First-principles data

- Mg<sub>3</sub>CdTe<sub>4</sub> (space group P-43m, #215), substitutional Ir impurity at the Mg site (Ir<sub>Mg</sub>), an ordered alloy: hybrid DFT (HSE06) lower end of the stable charge-state range -1 e